With PET-OMAD-S (machine-learned potential), we obtain for Sn3SeTe2 (P-3m1) (remark: without LO-TO splitting) a highest phonon wavenumber at q = 0 (without LO–TO splitting) of 136 cm⁻¹.